Formula & Symmetry & Method & Theoretical band gap [eV] \\
\hline
Na2CaHfF8 & No. 82 & hybrid DFT (HSE06) & 9.4 \\
NaYMn2O6 & No. 155 & hybrid DFT (HSE06) & 2.6 \\